At the HSE06 on r²SCAN geometries level, an O atom (bonded to 2 Ga and 1 Zn; 3.39 Å from the defect) at interstitial H (charge +1; as a hydroxyl; nearest metals Ga at 2.4 Å, Ga at 2.5 Å, Zn at 2.9 Å, Zn at 3.1 Å and Ga at 3.2 Å) in underdense amorphous InGaZnO4 of density 5.24 g/cm³ (remark: such values missed their lab check; a learned potential made the glass) shows a quadrupole coupling C_Q of ¹⁷O of 4.44 MHz.